DFT results

We ran r²SCAN molecular dynamics on one impact of a neutral 14.3 eV Xe atom on pristine Pt(111) (45° off-normal incidence, aimed along a line 1.08 Å from one top-layer Pt atom and 1.87 Å from another, substrate temperature 0 K, at the instant of maximum force on the projectile) (remark: one trajectory, not a mean) and found that its force on the bombarding species is 20.8 eV/Å, its internuclear distance between the projectile and the closest Pt atom is 2.02 Å, its projectile depth below the topmost host atom (negative if above) is -1.56 Å and its kinetic energy E$_{kin}$ of the bombarding particle is 5.96 eV.